Simulation summary

a-SiO2 surface at a coverage of 4.1 OH/nm², band of the Si-O stretch of OH bonded to Si (mixed with the motion of the slab's own bonds; bend of OH bonded to Si; the higher in wavenumber of 2 such; 2 modes per cell) at the reacting site before the step O-H* + O-SiMe2(NMe2)* → (O)2SiMe2* + HNMe2 (earlier: SiMe2(NMe2)2 binds at O-H and loses NMe2 as HNMe2), 1.5 nm² supercell / r2SCAN+rVV10 (remark: not checked against measurements; one small patch, and a learned potential made the glass) / IIR per cell (E ⊥ surface): 170 km/mol
Si(100)-2×1 saturated with one NH2 and one H per dimer (NH2 groups aligned on one side of the row), band of the Si-H stretch of SiH bonded to three Si (3 modes per cell) at the reacting site before the step N-H* + HfCl4 → N-HfCl3* + HCl, 1.2 nm² supercell / GGA-PBEsol (remark: not checked against measurements; rough, from few k-points) / absolute IR intensity A per cell (E ∥ surface, both directions summed): 110 km/mol